crystal  symmetry  system  theory  remark  result
ordered Hf₀.₅Ti₀.₅N  Pmmn  -  PBE  -  density of states at the Fermi level 0.300 states/eV per atom
MoP  P6₃/mmc  -  r2SCAN  doubtful  density of states at the Fermi level 0.433 states/eV per atom
MoNbS₄  P-6m2  pressure: 0.5 GPa  PBE+D3(BJ)  -  density of states at the Fermi level 0.430 states/eV per atom
PrN  Fm-3m  -  LDA  -  density of states at the Fermi level 3.958 states/eV per atom; mean Fermi velocity 0.414 10⁵ m/s; spin polarisation near the Fermi level 99.52 %; largest spin moment on one atom 2.271 μB